r2SCAN gives a (110)-oriented rock-salt MgO surface (top layer MgO, then MgO, from the bulk band edges) an EA of 0.1 eV. As measured, MgO (Fm-3m) has an electron affinity of 1 eV.
r2SCAN gives a random substitutional alloy of GaP1−xAsx (x = 0.375) (#186) a formation energy of -0.5 eV per atom.
HSE06 predicts that a K interstitial in HfO2 (#29) (remark: further charges may be stable) has an E(1+/0) - E_VBM of 4.77 eV and an E_CBM - E(1+/0) of 1.31 eV.
r2SCAN gives F on O's site next to Zr on In's site in bixbyite In2O3 (Ia-3) a lowest energy found at a separation of 4.78 Å relative to the nearest-neighbor pair (charge state +2) of -0.18 eV and a lowest energy found at a separation of 4.98 Å relative to the nearest-neighbor pair (charge state +2) of -0.19 eV.
r2SCAN predicts that the (112) surface of LaAu3Si (I4mm) (ending in Au over LaAu2) has a workfunction of 3.8 eV.
HSE06 predicts that a (100)-oriented Zn3(BO3)2 surface (#2) (top layer a half layer of Zn2O4, then Zn, from the bulk band edges) has an E_vac − E_VBM of 8.3 eV.
r²SCAN with HSE06 band edges predicts that Pb incorporated on the Bi sublattice in Bi2Ti2O7 (#12) (under the most favorable growth conditions for the defect) has a formation energy in the +1 charge state with the Fermi level at the valence band maximum of -0.10 eV and a formation energy in the -1 charge state with the Fermi level at the valence band maximum of 1.98 eV.
r²SCAN with HSE06 band edges gives interstitial H in delafossite CuAlO2 (R-3m) (in the growth that favours it most) a defect formation enthalpy with the Fermi energy at midgap of 1.84 eV.
r²SCAN with HSE06 band edges predicts that a Bi monovacancy in BiZnO3 (#146) (Wyckoff position 3a at (0, 0, 0.28), chemical potentials set by the host's decomposition phases) has a formation energy in the +3 charge state with the Fermi level at the valence band maximum of -3.52 eV.
r²SCAN+rVV10 with HSE06 band edges predicts that a Sb monovacancy in ordered GaSb0.75As0.25 (#215) (under the most favorable growth conditions for the defect) has a formation energy in the +3 charge state with the Fermi level at the valence band maximum of 3.40 eV, a formation energy in the +2 charge state with the Fermi level at the valence band maximum of 3.23 eV, a formation energy in the +1 charge state with the Fermi level at the valence band maximum of 2.66 eV, a formation energy in the -1 charge state with the Fermi level at the valence band maximum of 2.97 eV, a formation energy in the -2 charge state with the Fermi level at the valence band maximum of 3.83 eV and a formation energy in the -3 charge state with the Fermi level at the valence band maximum of 4.54 eV.
HSE06 predicts that B on Si's site next to Sn on Si's site in diamond cubic Si (Fd-3m) has a μ_spin(q = -1) of 0 μ_B.
r²SCAN+rVV10 predicts that AgRuF7 (#14) has an energy above the convex hull of 0.0 meV/atom, an E_coh per atom of 3.56 eV per atom and a volumetric mass density of 4.65 g/cc.